1. (CH3)3CNH2 adsorbate on Ru(0001) precovered with ethylcyclopentadienyl at an areal density of 1.9 nm⁻², simulation cell of 1.59 nm² in the surface plane: RPBE//rev-vdW-DF2 (remark: the same calculation in rev-vdW-DF2 missed its lab check on clean surfaces; the clean surface's cell may differ in width) change in adsorption energy from the clean surface (positive if weaker) 0.44 eV
2. SiH3SiHSiH3 adsorbed on Ru/Si-terminated CsCl-type RuSi(110) precovered with 1.2 dmbd per nm², 1.7 nm² cell, dmbd: 2,3-dimethylbutadiene: RPBE//rev-vdW-DF2 (remark: the same calculation in rev-vdW-DF2 missed its lab check on clean surfaces; a bond is so stretched that an adsorbate may be little more than its pieces; an adsorbed state may be short-lived; the clean surface's cell may differ in width) change in adsorption energy from the clean surface (positive if weaker) 0.57 eV
3. RhCp(CO)2 adsorbed on Rh(111) precovered with 10.2 O per nm², simulation cell of 1.57 nm² in the surface plane: optB88-vdW//rev-vdW-DF2 (remark: the same calculation in rev-vdW-DF2 missed its lab check on clean surfaces; it may split as it lands) change in adsorption energy from the clean surface (positive if weaker) 0.85 eV
4. SiHCl2 adsorbed on Si-terminated tetragonal MoSi2(112) precovered with 4.0 N(CH3)2 per nm², simulation cell of 1.24 nm² in the surface plane: optB88-vdW//rev-vdW-DF2 (remark: the same calculation in rev-vdW-DF2 missed its lab check on clean surfaces; an adsorbed state may be short-lived) change in adsorption energy from the clean surface (positive if weaker) 0.74 eV
5. atomic Ti adsorbed on Si-terminated C54-TiSi2(111) precovered with 2.2 Ti(Cp) per nm², simulation cell of 1.82 nm² in the surface plane: optB88-vdW//rev-vdW-DF2 (remark: the same calculation in rev-vdW-DF2 missed its lab check on clean surfaces; the program warned about an electronic state; the clean surface's cell may differ in width) change in adsorption energy from the clean surface (positive if weaker) 0.35 eV
6. NiCp adsorbed on Al/Ni-terminated NiAl(110) precovered with 2.4 Ni(Cp) per nm², simulation cell of 1.64 nm² in the surface plane: RPBE//rev-vdW-DF2 (remark: the same calculation in rev-vdW-DF2 missed its lab check on clean surfaces; the clean surface's cell may differ in width) change in adsorption energy from the clean surface (positive if weaker) 1.65 eV
7. AlH3(N(CH3)3) adsorbed on Al-terminated θ-CuAl2(001) precovered with 1.1 acac per nm², 1.83 nm² cell, acac: acetylacetonate: RPBE//rev-vdW-DF2 (remark: the same calculation in rev-vdW-DF2 missed its lab check on clean surfaces; the clean surface's cell may differ in width) change in adsorption energy from the clean surface (positive if weaker) 0.26 eV
8. Al(C2H5)3(ads) on RuAl(100) (Al-term., 4.7 C2H5/nm² preadsorbed), simulation cell of 1.07 nm² in the surface plane: optB88-vdW//rev-vdW-DF2 (remark: the same calculation in rev-vdW-DF2 missed its lab check on clean surfaces; it binds differently on the clean surface) change in adsorption energy from the clean surface (positive if weaker) 0.76 eV
9. Mo(CH2CHCH2)Cp(CO)2 adsorbed on Mo(110) precovered with 11.4 H per nm², simulation cell of 1.75 nm² in the surface plane: optB88-vdW//rev-vdW-DF2 (remark: the same calculation in rev-vdW-DF2 missed its lab check on clean surfaces; an adsorbed state may be short-lived; it may split as it lands) change in adsorption energy from the clean surface (positive if weaker) 1.81 eV
10. atomic C adsorbed on Al/Sc-terminated Al3Sc(111) precovered with 14.6 N per nm², 1.16 nm² cell: RPBE//rev-vdW-DF2 (remark: the same calculation in rev-vdW-DF2 missed its lab check on clean surfaces; the surface itself rearranges; the layer rearranges into a higher form than its reference, and a lower one may exist; an adsorbed atom has sunk below the surface; the layer has a lower arrangement that the search missed; may include a further rebuilding of the surface) change in adsorption energy from the clean surface (positive if weaker) -1.21 eV
11. Ir(acac)3 on Ir(111) with 11.2 preadsorbed Al atoms per nm², 1.61 nm² cell, acac: acetylacetonate: rev-vdW-DF2 (remark: this method missed its lab check on clean surfaces; the search may have missed a lower arrangement of the layer; it binds differently on the clean surface) change in adsorption energy from the clean surface (positive if weaker) 1.63 eV
12. CoCl on Co/Si-terminated CoSi(100) in the presence of preadsorbed silicon (15.4 × 10¹⁴ atoms/cm²), simulation cell of 1.56 nm² in the surface plane: r2SCAN+rVV10//rev-vdW-DF2 (remark: the same calculation in rev-vdW-DF2 missed its lab check on clean surfaces; the surface itself rearranges; the layer rearranges into a higher form than its reference, and a lower one may exist; an adsorbed state may be short-lived; the energy of spin polarization is rev-vdW-DF2's; the layer is metastable; the slab's lower magnetic state isn't used; the clean surface's cell may differ in width) change in adsorption energy from the clean surface (positive if weaker) -0.20 eV
13. atomic H adsorbed on Ni-terminated δ-Ni2Si(100) (axes b < a < c) precovered with 1.9 (EtCp) per nm², simulation cell of 1.57 nm² in the surface plane: optB88-vdW//rev-vdW-DF2 (remark: the same calculation in rev-vdW-DF2 missed its lab check on clean surfaces; the clean surface's cell may differ in width) change in adsorption energy from the clean surface (positive if weaker) 0.00 eV
14. atomic H adsorbed on Ni/Si-terminated NiSi(111) precovered with 1.9 acac per nm², 1.54 nm² cell, acac: acetylacetonate: RPBE//rev-vdW-DF2 (remark: the same calculation in rev-vdW-DF2 missed its lab check on clean surfaces; the clean surface's cell may differ in width) change in adsorption energy from the clean surface (positive if weaker) 0.03 eV